First-principles data

| Crystal | Functional | Relaxation energy E$_{rel}$ of the first electron [eV] | Optical trap depth of the first electron [eV] |
|---|---|---|---|
| fourfold vacancy beside Ti in HfO2 at Δμ(O) = −3 eV | VASP (PBEsol, Makov-Payne) | 1.00 | 2.70 |